Relaxed structures from a DFT study of the aqueous cleavage of the Si-O bond of Si(CH3)F2-OSiH3 (a cluster model of a low-k organosilicate) by OH⁻; 3 further explicit waters

They can include metastable forms and fragments. Learned potentials proposed many of the starting structures.

The reactants' complex (1 C, 2 F, 13 H, 5 O and 2 Si atoms, charge -1, singlet), relaxed in B3LYP-D4 in a continuum of water:
23
pbc="F F F"
C 1.677 -1.151 1.355
Si 1.049 -1.42 -0.334
F -0.412 -2.106 -0.324
F 1.947 -2.51 -1.113
O 0.978 -0.091 -1.234
Si 0.651 0.684 -2.664
O -1.843 -0.738 2.526
O -1.566 1.244 0.849
O 0.791 2.368 0.856
O -2.52 -0.031 -1.229
H 1.658 -2.09 1.929
H 2.714 -0.782 1.312
H 1.063 -0.401 1.875
H -0.096 1.922 -2.364
H -0.132 -0.206 -3.549
H 1.945 1.017 -3.302
H -0.955 -0.951 2.844
H -1.713 0.043 1.885
H -2.205 1.922 1.112
H 1.347 1.779 0.326
H -0.126 1.927 0.846
H -2.104 -0.904 -1.172
H -2.149 0.475 -0.43

The products' complex (1 C, 2 F, 13 H, 5 O and 2 Si atoms, charge -1, singlet), relaxed in B3LYP-D4 in a continuum of water:
23
pbc="F F F"
C 0.857 2.594 1.24
Si 0.321 2.132 -0.459
F 1.576 2.403 -1.468
F -0.741 3.26 -0.973
O -0.712 -1.078 1.14
Si 0.523 -1.436 2.171
O -1.248 -2.753 -1.101
O -2.562 -0.182 -1.828
O 0.805 -1.203 -2.251
O -0.254 0.679 -0.672
H 0.015 2.505 1.944
H 1.234 3.628 1.276
H 1.659 1.92 1.583
H 0.695 -0.384 3.208
H 0.187 -2.718 2.836
H 1.81 -1.578 1.44
H -1.165 -2.324 -0.223
H -1.759 0.245 -1.437
H -2.367 -1.131 -1.706
H 0.481 -0.454 -1.677
H -0.495 -2.356 -1.595
H -0.542 -0.342 0.454
H 1.681 -1.426 -1.902

An intermediate (1 C, 2 F, 13 H, 5 O and 2 Si atoms, charge -1, singlet), relaxed in B3LYP-D4 in a continuum of water:
23
pbc="F F F"
C -1.821 -0.809 2.508
Si -0.596 -0.275 1.201
F -0.11 -1.965 0.935
F -0.925 1.424 1.4
O -1.067 -0.201 -0.408
Si -1.615 1.014 -1.366
O 2.126 0.014 -2.36
O 2.166 1.781 -0.249
O 1.024 0.08 1.566
O 1.438 -2.48 -1.283
H -2.494 -1.583 2.105
H -2.432 0.02 2.892
H -1.286 -1.266 3.357
H -1.826 0.437 -2.718
H -2.91 1.558 -0.885
H -0.641 2.127 -1.484
H 1.469 0.33 -2.998
H 1.518 2.481 -0.42
H 2.125 0.689 -1.636
H 1.751 1.221 0.453
H 1.591 -0.705 1.552
H 1.65 -1.593 -1.652
H 0.865 -2.298 -0.51
